Task: estimate the r²SCAN+rVV10 result for CsSc12Zr8B4S18 [Pmm2, no. 25].
Answer: average surface energy γ_avg of the Wulff particle 0.60 J/m², fractional area of the dominant set of symmetry-equivalent faces on the Wulff polyhedron 69 %, equilibrium crystal shape (ECS) flatness 3.96, elongation of the Wulff shape 1.02, sphericity of the equilibrium crystal shape 0.65 and 5 nm particle formation energy -1.729 eV/atom

Task: estimate the r²SCAN+rVV10 result for SnPBr [P41, no. 76].
Answer: average surface energy γ_avg of the Wulff particle 0.21 J/m², equilibrium crystal shape (ECS) flatness 1 and 5 nm particle formation energy -0.327 eV/atom

Q: What does r²SCAN+rVV10 give for Cs2SnSeS2 [C2/m]?
A: The average surface energy γ_avg of the Wulff particle is 0.22 J/m², the fractional area of the dominant set of symmetry-equivalent faces on the Wulff polyhedron is 36 %, the equilibrium crystal shape (ECS) flatness is 1.26, the elongation of the Wulff shape is 1.28, the sphericity of the equilibrium crystal shape is 0.88 and the 5 nm particle formation energy is -1.069 eV/atom.

Task: estimate the r²SCAN+rVV10 result for NdCoSi [P4/nmm, no. 129].
Answer: average surface energy γ_avg of the Wulff particle 1.17 J/m², equilibrium crystal shape (ECS) flatness 2.27, elongation of the Wulff shape 1 and 5 nm particle formation energy -0.459 eV/atom

Q: What does DFT (r2SCAN) give for PtAg [P-6m2] (face: (0 0 1))?
A: The average surface energy γ_avg of the Wulff particle is 1.39 J/m², the fractional area of the dominant set of symmetry-equivalent faces on the Wulff polyhedron is 33 %, the equilibrium crystal shape (ECS) flatness is 1.02, the elongation of the Wulff shape is 1, the sphericity of the equilibrium crystal shape is 0.95 and the 5 nm particle formation energy is 0.106 eV/atom.

Q: What does r²SCAN+rVV10 give for Ba4Hf3O8(O2)2 [C2/m, no. 12]?
A: The average surface energy γ_avg of the Wulff particle is 0.92 J/m², the fractional area of the dominant set of symmetry-equivalent faces on the Wulff polyhedron is 52 %, the equilibrium crystal shape (ECS) flatness is 2.08, the elongation of the Wulff shape is 1.01, the sphericity of the equilibrium crystal shape is 0.79 and the 5 nm particle formation energy is -3.085 eV/atom.

Q: What does DFT (r2SCAN) give for β-germanium nitride (remark: with most of the surface rearranged)?
A: The average surface energy γ_avg of the Wulff particle is 1.84 J/m², the equilibrium crystal shape (ECS) flatness is 1, the elongation of the Wulff shape is 1.35, the sphericity of the equilibrium crystal shape is 0.92 and the 5 nm particle formation energy is 0.022 eV/atom.

Q: What does r²SCAN+rVV10 give for NaLi2Ti4Ga5 [P4/nmm, no. 129]?
A: The average surface energy γ_avg of the Wulff particle is 0.49 J/m², the fractional area of the dominant set of symmetry-equivalent faces on the Wulff polyhedron is 74 %, the equilibrium crystal shape (ECS) flatness is 5.56, the elongation of the Wulff shape is 1, the sphericity of the equilibrium crystal shape is 0.59 and the 5 nm particle formation energy is -0.298 eV/atom.

Q: What does r²SCAN+rVV10 give for CsC8Bi3 [P21/m, no. 11]?
A: The average surface energy γ_avg of the Wulff particle is 0.36 J/m², the fractional area of the dominant set of symmetry-equivalent faces on the Wulff polyhedron is 76 %, the equilibrium crystal shape (ECS) flatness is 6.15, the elongation of the Wulff shape is 1.12 and the 5 nm particle formation energy is 0.064 eV/atom.

Task: estimate the DFT (r2SCAN) result for Zn3N2 [P63mc].
Answer: average surface energy γ_avg of the Wulff particle 0.61 J/m², fractional area of the dominant set of symmetry-equivalent faces on the Wulff polyhedron 49 %, equilibrium crystal shape (ECS) flatness 1.91, elongation of the Wulff shape 1, sphericity of the equilibrium crystal shape 0.82 and 5 nm particle formation energy 0.098 eV/atom

Task: estimate the r²SCAN+U result for Y4Cu2O9 [P-421c, no. 114] (remark: with most of the surface rearranged).
Answer: average surface energy γ_avg of the Wulff particle 1.10 J/m², fractional area of the dominant set of symmetry-equivalent faces on the Wulff polyhedron 61 %, equilibrium crystal shape (ECS) flatness 1, elongation of the Wulff shape 1.16, sphericity of the equilibrium crystal shape 0.88 and 5 nm particle formation energy -2.724 eV/atom

Q: What does r²SCAN+rVV10 give for Cs2RbIn2AlSe6 [I4/mcm, no. 140]?
A: The average surface energy γ_avg of the Wulff particle is 0.34 J/m², the fractional area of the dominant set of symmetry-equivalent faces on the Wulff polyhedron is 38 %, the equilibrium crystal shape (ECS) flatness is 1, the elongation of the Wulff shape is 1.78, the sphericity of the equilibrium crystal shape is 0.91 and the 5 nm particle formation energy is -1.098 eV/atom.

Q: What does r²SCAN+rVV10 give for Zn3AsTe2 [Cmc21]?
A: The average surface energy γ_avg of the Wulff particle is 0.47 J/m², the fractional area of the dominant set of symmetry-equivalent faces on the Wulff polyhedron is 30 %, the equilibrium crystal shape (ECS) flatness is 1.01, the elongation of the Wulff shape is 1.09, the sphericity of the equilibrium crystal shape is 0.93 and the 5 nm particle formation energy is -0.221 eV/atom.

Task: estimate the r²SCAN+rVV10 result for Bi2MgO4 [P21/c, no. 14].
Answer: average surface energy γ_avg of the Wulff particle 0.72 J/m², fractional area of the dominant set of symmetry-equivalent faces on the Wulff polyhedron 57 %, equilibrium crystal shape (ECS) flatness 1.01, elongation of the Wulff shape 1.53, sphericity of the equilibrium crystal shape 0.88 and 5 nm particle formation energy -1.714 eV/atom

Task: estimate the DFT (r2SCAN) result for CaSF [Cmce, no. 64].
Answer: average surface energy γ_avg of the Wulff particle 0.55 J/m², fractional area of the dominant set of symmetry-equivalent faces on the Wulff polyhedron 62 %, equilibrium crystal shape (ECS) flatness 1.11, elongation of the Wulff shape 1.01, sphericity of the equilibrium crystal shape 0.93 and 5 nm particle formation energy -2.822 eV/atom

Task: estimate the DFT (r2SCAN) result for La3SnN [Pm-3m].
Answer: average surface energy γ_avg of the Wulff particle 0.88 J/m², fractional area of the dominant set of symmetry-equivalent faces on the Wulff polyhedron 41 %, equilibrium crystal shape (ECS) flatness 1, elongation of the Wulff shape 1, sphericity of the equilibrium crystal shape 0.96 and 5 nm particle formation energy -0.962 eV/atom

Task: estimate the DFT (r2SCAN) result for orthorhombic perovskite scandium aluminate.
Answer: average surface energy γ_avg of the Wulff particle 1.77 J/m², fractional area of the dominant set of symmetry-equivalent faces on the Wulff polyhedron 55 %, equilibrium crystal shape (ECS) flatness 1.09, elongation of the Wulff shape 1.02, sphericity of the equilibrium crystal shape 0.94 and 5 nm particle formation energy -3.438 eV/atom

Task: estimate the r²SCAN+rVV10 result for La5Os2Si2Sb2O3Br [P4/nmm, no. 129].
Answer: average surface energy γ_avg of the Wulff particle 0.61 J/m², fractional area of the dominant set of symmetry-equivalent faces on the Wulff polyhedron 70 %, equilibrium crystal shape (ECS) flatness 4.76, elongation of the Wulff shape 1, sphericity of the equilibrium crystal shape 0.64 and 5 nm particle formation energy -1.946 eV/atom

Task: estimate the r²SCAN+rVV10 result for Tl3TaTe4 [Pnma].
Answer: average surface energy γ_avg of the Wulff particle 0.22 J/m², equilibrium crystal shape (ECS) flatness 1.19, elongation of the Wulff shape 1.09, sphericity of the equilibrium crystal shape 0.92 and 5 nm particle formation energy -0.260 eV/atom

Task: estimate the DFT (r2SCAN) result for BiAlO3 [I4/m, no. 87].
Answer: average surface energy γ_avg of the Wulff particle 0.86 J/m², fractional area of the dominant set of symmetry-equivalent faces on the Wulff polyhedron 58 %, equilibrium crystal shape (ECS) flatness 1, elongation of the Wulff shape 1.37, sphericity of the equilibrium crystal shape 0.90 and 5 nm particle formation energy -2.199 eV/atom

Q: What does r²SCAN+rVV10 give for gold [R-3c, no. 167]?
A: The average surface energy γ_avg of the Wulff particle is 1.27 J/m², the fractional area of the dominant set of symmetry-equivalent faces on the Wulff polyhedron is 20 %, the equilibrium crystal shape (ECS) flatness is 1.16, the elongation of the Wulff shape is 1, the sphericity of the equilibrium crystal shape is 0.96 and the 5 nm particle formation energy is 0.230 eV/atom.
Experiment gives Au (Fm-3m) a mean surface energy of 1.41 J/m² (at melting point, in vacuum, zero creep).

Q: What does DFT (r2SCAN) give for NiGeP [P21/c]?
A: The average surface energy γ_avg of the Wulff particle is 1.11 J/m², the fractional area of the dominant set of symmetry-equivalent faces on the Wulff polyhedron is 24 %, the equilibrium crystal shape (ECS) flatness is 1.26, the elongation of the Wulff shape is 1.1, the sphericity of the equilibrium crystal shape is 0.91 and the 5 nm particle formation energy is -0.146 eV/atom.

Task: estimate the DFT (r2SCAN) result for Ti2IrIn [I4/mmm].
Answer: average surface energy γ_avg of the Wulff particle 1.32 J/m², fractional area of the dominant set of symmetry-equivalent faces on the Wulff polyhedron 42 %, equilibrium crystal shape (ECS) flatness 1.8, elongation of the Wulff shape 1, sphericity of the equilibrium crystal shape 0.86 and 5 nm particle formation energy -0.389 eV/atom

Task: estimate the DFT (PBEsol) result for monoclinic InGaO3 [C2/m].
Answer: average surface energy γ_avg of the Wulff particle 0.81 J/m², fractional area of the dominant set of symmetry-equivalent faces on the Wulff polyhedron 48 %, equilibrium crystal shape (ECS) flatness 1.91, elongation of the Wulff shape 1.33, sphericity of the equilibrium crystal shape 0.80 and 5 nm particle formation energy -1.688 eV/atom

Q: What does r²SCAN+rVV10 give for HgTe7 [P3121]?
A: The average surface energy γ_avg of the Wulff particle is 0.28 J/m², the fractional area of the dominant set of symmetry-equivalent faces on the Wulff polyhedron is 52 %, the equilibrium crystal shape (ECS) flatness is 1, the elongation of the Wulff shape is 1.59, the sphericity of the equilibrium crystal shape is 0.85 and the 5 nm particle formation energy is 0.048 eV/atom.

Q: What does DFT (r2SCAN) give for BaOs2P2 [I4/mmm] (face: (0 0 1))?
A: The average surface energy γ_avg of the Wulff particle is 1.19 J/m², the fractional area of the dominant set of symmetry-equivalent faces on the Wulff polyhedron is 37 %, the equilibrium crystal shape (ECS) flatness is 1.9, the elongation of the Wulff shape is 1, the sphericity of the equilibrium crystal shape is 0.88 and the 5 nm particle formation energy is -0.604 eV/atom.

Task: estimate the r²SCAN+rVV10 result for Cs2MnSe2 [Ibam, no. 72].
Answer: average surface energy γ_avg of the Wulff particle 0.30 J/m², fractional area of the dominant set of symmetry-equivalent faces on the Wulff polyhedron 35 %, equilibrium crystal shape (ECS) flatness 1.17, elongation of the Wulff shape 1.76, sphericity of the equilibrium crystal shape 0.87 and 5 nm particle formation energy -1.225 eV/atom

Task: estimate the DFT (r2SCAN) result for PdPt4SiSb [P4/mmm, no. 123].
Answer: average surface energy γ_avg of the Wulff particle 1.32 J/m², fractional area of the dominant set of symmetry-equivalent faces on the Wulff polyhedron 28 %, equilibrium crystal shape (ECS) flatness 1.34, elongation of the Wulff shape 1, sphericity of the equilibrium crystal shape 0.95 and 5 nm particle formation energy -0.335 eV/atom

Q: What does r²SCAN+rVV10 give for CsFeTe2 [I4/mcm] (remark: with most of the surface rearranged)?
A: The average surface energy γ_avg of the Wulff particle is 0.27 J/m², the fractional area of the dominant set of symmetry-equivalent faces on the Wulff polyhedron is 49 %, the equilibrium crystal shape (ECS) flatness is 1, the elongation of the Wulff shape is 1.24, the sphericity of the equilibrium crystal shape is 0.91 and the 5 nm particle formation energy is -0.502 eV/atom.

Q: What does r²SCAN+rVV10 give for Sc5Te7 [P21/m]?
A: The average surface energy γ_avg of the Wulff particle is 0.42 J/m², the fractional area of the dominant set of symmetry-equivalent faces on the Wulff polyhedron is 44 %, the equilibrium crystal shape (ECS) flatness is 2.01, the elongation of the Wulff shape is 1.03, the sphericity of the equilibrium crystal shape is 0.79 and the 5 nm particle formation energy is -1.293 eV/atom.

Q: What does r²SCAN+rVV10 give for KS9 [C2]?
A: The average surface energy γ_avg of the Wulff particle is 0.15 J/m² and the 5 nm particle formation energy is -0.172 eV/atom.

Task: estimate the r²SCAN+rVV10 result for KRh14Te2 [P4/mmm, no. 123].
Answer: average surface energy γ_avg of the Wulff particle 0.91 J/m², fractional area of the dominant set of symmetry-equivalent faces on the Wulff polyhedron 68 %, equilibrium crystal shape (ECS) flatness 4.26, elongation of the Wulff shape 1, sphericity of the equilibrium crystal shape 0.66 and 5 nm particle formation energy 0.049 eV/atom